First-principles data

Pb7MnGa16Te16Se16 (C2); HSEsol; volumetric mass density: 6.12 g/cm^3; E$_{compound}$ − E$_{competing}$ phases: 43 meV atom⁻¹
SrLa23Al72 (P-6m2); r²SCAN; volumetric mass density: 4.02 g/cm^3; E$_{compound}$ − E$_{competing}$ phases: 4 meV atom⁻¹; cohesive energy: 4.12 eV atom⁻¹; electronic density of states at the Fermi level N(E$_F$): 0.34 per eV per atom
AgYSi (P-62m, #189); r²SCAN; volumetric mass density: 6.23 g/cm^3; E$_{compound}$ − E$_{competing}$ phases: -41 meV atom⁻¹; cohesive energy: 4.53 eV atom⁻¹; electronic density of states at the Fermi level N(E$_F$): 0.13 per eV per atom
InSbTe4 (C2/m); r2SCAN+rVV10; volumetric mass density: 6.65 g/cm^3; E$_{compound}$ − E$_{competing}$ phases: 89 meV atom⁻¹; cohesive energy: 2.72 eV atom⁻¹; electronic density of states at the Fermi level N(E$_F$): 0.45 per eV per atom
Pr3RuSi3 (C2/m); r²SCAN; volumetric mass density: 6.31 g/cm^3; E$_{compound}$ − E$_{competing}$ phases: 19 meV atom⁻¹; electronic density of states at the Fermi level N(E$_F$): 0.38 per eV per atom
SnTe$_5$ (C2, #5); r²SCAN; volumetric mass density: 6.31 g/cm^3; E$_{compound}$ − E$_{competing}$ phases: 72 meV atom⁻¹; cohesive energy: 2.45 eV atom⁻¹; electronic density of states at the Fermi level N(E$_F$): 0.45 per eV per atom
Sn$_2$Au (Pa-3, #205); r2SCAN+rVV10; volumetric mass density: 9.73 g/cm^3; E$_{compound}$ − E$_{competing}$ phases: 36 meV atom⁻¹; cohesive energy: 3.65 eV atom⁻¹; electronic density of states at the Fermi level N(E$_F$): 0.60 per eV per atom [experiment: Sn2Au (Pbca): density 10.168 g/cm³ (296.9 K, specific gravity of alloy at this composition)]
InNi$_2$Nd (Pmma, #51); r²SCAN; volumetric mass density: 8.40 g/cm^3; E$_{compound}$ − E$_{competing}$ phases: -12 meV atom⁻¹; electronic density of states at the Fermi level N(E$_F$): 0.55 per eV per atom
CdAg$_2$SiTe$_2$S$_2$ (C2, #5); r²SCAN; volumetric mass density: 5.32 g/cm^3; E$_{compound}$ − E$_{competing}$ phases: 91 meV atom⁻¹; cohesive energy: 3.11 eV atom⁻¹
Rh$_2$BaSi$_2$ (P2$_1$/c, #14); r²SCAN; volumetric mass density: 6.49 g/cm^3; E$_{compound}$ − E$_{competing}$ phases: -111 meV atom⁻¹; cohesive energy: 5.41 eV atom⁻¹; electronic density of states at the Fermi level N(E$_F$): 0.32 per eV per atom
dysprosium indium telluride (Dy₂InTe) (R3̄m); r2SCAN+rVV10; volumetric mass density: 8.19 g/cm^3; E$_{compound}$ − E$_{competing}$ phases: 89 meV atom⁻¹; electronic density of states at the Fermi level N(E$_F$): 0.37 per eV per atom
V$_3$Ca$_2$O$_8$ (C2/m, #12); r2SCAN+rVV10; volumetric mass density: 3.89 g/cm^3; E$_{compound}$ − E$_{competing}$ phases: 34 meV atom⁻¹; cohesive energy: 6.20 eV atom⁻¹
Rh$_5$BaAs$_3$ (Cmcm, #63); r²SCAN; volumetric mass density: 9.09 g/cm^3; E$_{compound}$ − E$_{competing}$ phases: 14 meV atom⁻¹; cohesive energy: 4.89 eV atom⁻¹; electronic density of states at the Fermi level N(E$_F$): 0.45 per eV per atom
ordered W$_{0.125}$Mo$_{0.875}$ (P4/mmm, #123); r²SCAN; volumetric mass density: 11.34 g/cm^3; E$_{compound}$ − E$_{competing}$ phases: 2 meV atom⁻¹; cohesive energy: 5.92 eV atom⁻¹; electronic density of states at the Fermi level N(E$_F$): 0.56 per eV per atom
TiMg (Cmme, #67); r²SCAN; volumetric mass density: 3.08 g/cm^3; E$_{compound}$ − E$_{competing}$ phases: 28 meV atom⁻¹; cohesive energy: 3.17 eV atom⁻¹; electronic density of states at the Fermi level N(E$_F$): 0.50 per eV per atom
GaCdAgTe$_3$ (C222$_1$, #20); r²SCAN; volumetric mass density: 5.79 g/cm^3; E$_{compound}$ − E$_{competing}$ phases: 8 meV atom⁻¹; cohesive energy: 2.67 eV atom⁻¹
AgBa$_6$P$_2$ (P-31m, #162); r²SCAN; volumetric mass density: 3.76 g/cm^3; E$_{compound}$ − E$_{competing}$ phases: 35 meV atom⁻¹; cohesive energy: 3.15 eV atom⁻¹; electronic density of states at the Fermi level N(E$_F$): 0.59 per eV per atom
ferberite (iron(II) tungstate) (P2/c, #13); r2SCAN+rVV10; volumetric mass density: 7.74 g/cm^3; E$_{compound}$ − E$_{competing}$ phases: -21 meV atom⁻¹; cohesive energy: 6.20 eV atom⁻¹ [experiment: density 7.4 g/cm³ (ferberite)]
Ho$_2$PSe (Pmmn, #59); r²SCAN; volumetric mass density: 8.00 g/cm^3; E$_{compound}$ − E$_{competing}$ phases: -10 meV atom⁻¹; electronic density of states at the Fermi level N(E$_F$): 0.26 per eV per atom
Mg2CdSe3 (Cc); r2SCAN+rVV10; volumetric mass density: 4.12 g/cm^3; E$_{compound}$ − E$_{competing}$ phases: 14 meV atom⁻¹; cohesive energy: 3.38 eV atom⁻¹
SbN (P213); r2SCAN+rVV10; volumetric mass density: 6.49 g/cm^3; cohesive energy: 3.48 eV atom⁻¹
erbium selenite (P-1, #2); r²SCAN; volumetric mass density: 5.70 g/cm^3; E$_{compound}$ − E$_{competing}$ phases: -172 meV atom⁻¹
ZnPd$_{15}$Th$_4$ (P4/mmm, #123); r²SCAN; volumetric mass density: 12.17 g/cm^3; E$_{compound}$ − E$_{competing}$ phases: 2 meV atom⁻¹; cohesive energy: 5.18 eV atom⁻¹; electronic density of states at the Fermi level N(E$_F$): 0.14 per eV per atom
RhHfSi (Pnma, #62); GGA-PBEsol; volumetric mass density: 11.13 g/cm^3; E$_{compound}$ − E$_{competing}$ phases: -64 meV atom⁻¹; electronic density of states at the Fermi level N(E$_F$): 0.68 per eV per atom